Simulation summary

Li2TlBi3F16 (P2) by r²SCAN -> formation energy -2.43 eV/atom
monoclinic As<sub>3</sub>Ca (C2/m, monoclinic) by r²SCAN -> formation energy -0.67 eV/atom